Simulation summary

Task: estimate the r²SCAN result for Pt₂GeAsSe₂ (P2₁).
Answer: D_calc 10.17 g/cm^3, cohesion energy 4.37 eV/atom and Fermi-level density of states 0.37 per eV per atom

Q: What does r²SCAN give for MoGeSi (Pnma)?
A: The elastic shear modulus is 140 GPa and the modulus of elasticity is 336 GPa.

Q: What does HSE06 give for La₂MgS₄ (Fd-3m)?
A: The calculated min. direct gap is 2.56 eV, the D_calc is 3.63 g/cm^3 and the energy relative to competing phases is 126 meV per atom.

Q: What does r²SCAN give for indium(III) tungstate (Ia-3d)?
A: The formation enthalpy is -2.12 eV/atom.

Task: estimate the r²SCAN+rVV10 result for TiVO₄ (Pmm2) (remark: the magnetic order is undecided).
Answer: maximum atomic magnetic moment μ_max 0.84 μ_B, magnetic polarization J 0.18 T, abs(P(EF)) 100 % and energy change from FM to the most stable non-FM ordering 0.0 meV per magnetic atom

Task: estimate the r²SCAN result for Ca₇Ag₂₄ZnF₄₈ (Cmm2) (remark: the magnetic order is undecided).
Answer: maximum atomic magnetic moment μ_max 0.47 μ_B, magnetic polarization J 0.00 T and energy change from FM to the most stable non-FM ordering -1 meV per magnetic atom

Task: estimate the r²SCAN+rVV10 result for BiIrS3 (Pnma).
Answer: net magnetic moment μ 0.00 μ_B/atom

Q: What does HSE06 give for ZnSn3O7 (P-1)?
A: The calculated VBM–CBM gap is 2.93 eV.

Task: estimate the r²SCAN result for a dilute Bi solute in orthorhombic NiGe (Pnma).
Answer: enthalpy of solution of Bi substituting for Ge 1.38 eV, heat of solution of bismuth on the germanium sublattice at the solubility limit 1.38 eV, change in supercell volume on replacing one germanium atom with bismuth 11.7 Å^3 and Eb(Bi_Ge–vacancy) 0.75 eV

Task: estimate the r²SCAN result for the (110) facet of Sr₂IrTaO₆ (P2₁/c) (remark: may be polar).
Answer: surface energy σ 1.47 J/m2

Task: estimate the r²SCAN+rVV10 result for the (12-30) surface of Nb3TeS3 (P63/m).
Answer: surface energy σ 0.84 J/m2

Q: What does r²SCAN+rVV10 give for MnGeO4 (Pbcn)?
A: The maximum atomic magnetic moment μ_max is 2.39 μ_B, the magnetic polarization J is 0.00 T and the energy change from FM to the most stable non-FM ordering is -10 meV per magnetic atom.

Q: What does r²SCAN+rVV10 give for the (10-11) facet of LiBeSb (P6₃mc)?
A: The surface energy σ is 0.85 J/m2.

Task: estimate the HSE06 result for LiMg₂CdAlS₅ (Cc).
Answer: calculated min. direct gap 3.78 eV

Q: What does r²SCAN give for Pb₁₂O₁₇ (P2/m)?
A: The degree of elongation of the equilibrium particle shape is 1.67, the flatness of the minimum-surface-energy crystal shape is 1.22, the Wulff area fraction of the main facet family is 30 %, the average surface energy γ_avg of the Wulff particle is 0.42 J/m2, the formation energy ΔEf for a 5 nm crystallite is -1.058 eV/atom and the equilibrium morphology sphericity is 0.86.

Q: What does r²SCAN+rVV10 give for In4SnSe2S6 (Cm)?
A: The elastic shear modulus is 23 GPa and the modulus of elasticity is 62 GPa.